Computed values

* tungsten(VI) oxide (WO3) [P4/nmm, #129]: CHGNet 0.3.0 (machine-learned potential) (remark: doubtful) energy relative to the P4/ncc structure 0.040 meV/atom